Simulation summary

crystal & system & theory & remark & result \\
\hline
NH$_{2}$/NH-terminated β-Si$_{3}$N$_{4}$(0001) (6.0 NH$_{2}$ nm⁻², 6.0 NH nm⁻²) & band of the symmetric N-H stretch of weakly hydrogen-bonded NH2 bonded to Si (one mode per cell) at the reacting site after the step N-H* + N-Hf(NH2)3* → (N)2Hf(NH2)2* + NH3 (earlier: HfCl4 binds at N-H and loses Cl as HCl, then NH3 replaces the grafted group's Cl with NH2, releasing HCl (three times)), 1.5 nm² per periodic cell & r2SCAN+rVV10 & the product may have lower forms & average length of the stretching bonds 1.010 Å; axial component of the bond's Cartesian interatomic force constant 42.3 eV/Å²; hydrogen-bonding distance r(H···N) 2.33 Å \\
hydroxylated ($\bar{1}$11) surface of monoclinic HfO$_{2}$ with 2.3 terminal OH/nm² and 2.3 bridging OH/nm² & band of the C-C stretch of CH3 bonded to C (mixed with the rock of CH3 bonded to C; skeletal bend at S bonded to C and two Hf; the higher in wavenumber of 2 such; one mode per cell) at the reacting site after the step OH* + EtSH → SEt* + H2O, 1.3 nm² per periodic cell & rev-vdW-DF2 & the product may have lower forms & average length of the stretching bonds 1.523 Å \\
bare Mo(110) & band of the C-O stretch of CO bonded to W (2 modes per cell) at the reacting site after the step W(CO)6 → W(CO)5* + CO*, 1.1 nm² cell & r2SCAN+rVV10 & the product may have lower forms & average length of the stretching bonds 1.144 Å; axial component of the bond's Cartesian interatomic force constant 104.1 eV/Å² \\
amorphous SiO2 with 4.1 OH per nm² & band of the O-H stretch of hydrogen-bonded OH bonded to Si (the higher in wavenumber of 2 such; one mode per cell) at the reacting site after the step (O)2Hf(NEtMe)2* + H2O → (O)2Hf(NEtMe)(OH)* + HNEtMe (earlier: Hf(NEtMe)4 binds at O-H and loses NEtMe as HNEtMe, then the grafted group loses NEtMe as HNEtMe to another O-H), 1.5 nm² cell & rev-vdW-DF2 & one small patch, and a learned potential made the glass; the product may have lower forms & average length of the stretching bonds 0.987 Å \\
bare iridium (111) substrate & band of the symmetric Ir-O stretch of OH bonded to two Ir (one mode per cell) at the reacting site after the step H2O → OH* + H* (H2O dissociates at a bond to H), 1.0 nm² per periodic cell & GGA-PBEsol & the product may have lower forms & average length of the stretching bonds 2.130 Å \\
amorphous InGaZnO$_{4}$ surface model (OH coverage = 6.9 nm⁻²) & band of the Ga-O stretch of O bonded to Ga and Si (one mode per cell) at the reacting site before the step O-SiH2(NHtBu)* + H2O → O-SiH2(OH)* + tBuNH2 (earlier: SiH2(NHtBu)2 binds at O-H and loses NHtBu as tBuNH2), 1.2 nm² per periodic cell & GGA-PBEsol & one small patch, and a learned potential made the glass & average length of the stretching bonds 1.799 Å \\
OH/H-terminated Ge(100)-(2×1) (one of each per dimer, all OH on the same side of the dimer row) & band of the antisymmetric Hf-N stretch of N bonded to two C and Hf (mixed with the N-C stretch of CH2 bonded to C and N; rock of CH3 bonded to N; one mode per cell) at the reacting site after the step O-H* + Hf(NEtMe)4 → O-Hf(NEtMe)3* + HNEtMe, 1.3 nm² per periodic cell & r2SCAN+rVV10 & the product may have lower forms & average length of the stretching bonds 2.050 Å; axial component of the bond's Cartesian interatomic force constant 16.7 eV/Å²; contribution of the assigned motion to the band 32 % \\
AlN(0001) with Al on-top site coverages θ(OH) = 0.75 and θ(H$_{2}$O) = 0.25 & band of the O-H stretch of OH bonded to Al (one mode per cell), 1.0 nm² per periodic cell & rev-vdW-DF2 & the slab has an unscreened polarization field & average length of the stretching bonds 0.973 Å \\